Simulation summary

Q: What does DFT-PBEsol give for BaCa2Pb3S6 (C2/m) (remark: without LO-TO splitting)?
A: The highest Γ-point phonon frequency is 251 cm-1.